Within r2SCAN, tetragonal intermetallic WCo2Ni (I4/mmm) is found to have a heat of formation of 0.10 eV atom⁻¹. Within r2SCAN, AgGa6Al3 (Cmc21) is found to have a minimum Ga–Al interatomic distance of 2.52 Å, a minimum Ag–Ga interatomic distance of 2.59 Å and a Ga–Ga nearest-neighbor distance of 2.60 Å. Within HSE06, triclinic CsSbH2Cl8 (P-1) is found to have a theoretical minimum direct band gap of 3.56 eV, a theoretical E_gap with SO coupling of 3.40 eV and a theoretical min. direct gap (incl. SOC) of 3.55 eV. Within r2SCAN, monoclinic CuInHfS3 (copper indium hafnium sulfide) (P21/m) is found to have a Cu 3d orbital occupancy per atom of 9.7, a Cu 3d-band center vs. VBM (occupied states) of -2.48 eV, an In 5s orbital occupancy per atom of 1.8, an In 5s-band center vs. VBM (occupied states) of -3.31 eV, an In 5p orbital occupancy per atom of 0.9 and a Hf 5d orbital occupancy per atom of 2.7. Within HSE06, tetragonal AgBiCr4O14 (silver bismuth chromium oxide) (I4) is found to have a theoretical energy band gap of 3.18 eV. Within r2SCAN+rVV10, monoclinic Ba4SI4 (C2/m) is found to have an electric field gradient Vzz at S of -0.19 ×10²¹ V/m², a η of the EFG at S of 0.08, an absolute value of the nuclear quadrupole coupling constant of sulfur of 0.324 MHz and a highest nuclear quadrupole resonance frequency of sulfur of 0.162 MHz. Within r2SCAN+U, tetragonal MgFeRhO4 (magnesium iron rhodium oxide) (P4122) is found to have a magnetic moment of 0.00 Bohr magnetons per atom. Experiment gives MgFeRhO4 (spinel, Fd-3m) a saturation moment per atom of 0.109 μB (polycrystal). Zn2CoO4 (P4122) was studied in r2SCAN+U, where its theoretical derivative of the smallest direct gap with respect to ln V equals 4.05 eV, its normalized volume derivative of the magnetic moment, (V/M)(dM/dV) equals 1.44 and its bulk modulus B equals 185 GPa. triclinic Ni2PdSe4 (nickel palladium selenide) (P-1) was studied in r2SCAN, where its ħω_p equals 3.28 eV, its vF,rms equals 3.73 ×10⁵ m/s, its ρλ equals 18.3 ×10⁻¹⁶ Ω m², its minimum plasma energy ħω_p equals 2.93 eV, its plasma frequency along the direction where it is highest equals 3.53 eV and its ρλ along the most favorable axis equals 15.9 ×10⁻¹⁶ Ω m². monoclinic intermetallic Zr2PtGa2 (C2/m) was studied in r2SCAN, where its electronic density of states N(EF) with SO coupling equals 0.78 per eV per atom. monoclinic EuCrF5 (europium chromium fluoride) (P21/c) was studied in r2SCAN+U, where its average volume per atom equals 15.3 Å3/atom. Within r2SCAN, orthorhombic intermetallic Mn5Pt6Al (Cmmm) is found to have a resistivity–mean free path product along the worst axis of 25.3 ×10⁻¹⁶ Ω m². monoclinic RbPuV2O8 (rubidium plutonium vanadium oxide) (C2/m) was studied in r2SCAN+U, where its magnetic moment equals 0.25 Bohr magnetons per atom. hexagonal K3TbSi2O7 (P63/mcm) was studied in r2SCAN shifted to the HSE06 gap, where its n∞ equals 1.61, its ε_inf equals 2.59, its refractive index n (λ = 589 nm) equals 1.62, its zero-frequency electronic birefringence Δn(0) equals 0.001, its birefringence at 589 nm equals 0.002 and its constringence equals 61. monoclinic C17H11ClO2 (P21) was studied in r2SCAN+rVV10, where its mean C Bader volume equals 10.7 Å^3, its mean H Bader volume equals 6.3 Å^3, its mean O Bader volume equals 16.0 Å^3 and its mean Cl Bader volume equals 29.5 Å^3. triclinic Sr3CoNbO7 (strontium cobalt niobium oxide) (P1) was studied in r2SCAN+U, where its minimum Co–O interatomic distance equals 1.87 Å, its minimum Nb–O interatomic distance equals 1.89 Å and its minimum Sr–O interatomic distance equals 2.32 Å. triclinic C20H32Cl2MnN4O12 (P-1) was studied in r2SCAN+rVV10, where its valence-band separation Ev1 − Ev2 within the VBM spin channel equals 0.25 eV and its energy distance to the opposite-spin VBM equals 1.21 eV. Tl2MnSnI6 (R3) was studied in r2SCAN+U+rVV10 shifted to the HSE06 gap, where its theoretical onset energy in excess of the band gap Eg equals 0.21 eV, its optical absorption edge at 10 μm⁻¹ (direct transitions only) equals 2.92 eV, its α_dir(589 nm) equals 0.00 per μm and its limiting efficiency of a 0.5-micrometre-thick solar cell based on the direct absorption spectrum equals 7.5 %. tetragonal intermetallic RbCdIn6 (P4/mmm) was studied in r2SCAN, where its DOS at the Fermi level equals 0.28 per eV per atom. Within r2SCAN+U, monoclinic Bi2NiCrO6 (bismuth nickel chromium oxide) (P21/c) is found to have a magnetic moment of 0.40 Bohr magnetons per atom. cubic SrCaTiNbO6 (F-43m) was studied in r2SCAN+U, where its bulk modulus B equals 186 GPa. Within r2SCAN, monoclinic intermetallic Sr8MgPd2 (C2/m) is found to have a minimum Sr–Pd interatomic distance of 3.22 Å and a minimum Sr–Mg interatomic distance of 3.63 Å. Within r2SCAN, monoclinic Hf2Zr3Si4 (hafnium zirconium silicide) (P21/c) is found to have a DOS at the Fermi level of 0.48 per eV per atom. Within r2SCAN, tetragonal intermetallic Ta2CuAu (P4mm) is found to have an interband contribution to ε2 at 0.5 eV of 47, an interband contribution to ε2 at 0.75 eV of 32, an interband contribution to ε2 at 1 eV of 27, an interband contribution to ε2 at 1.25 eV of 21, an interband contribution to ε2 at 1.5 eV of 23 and an interband contribution to ε2 at 2 eV of 24.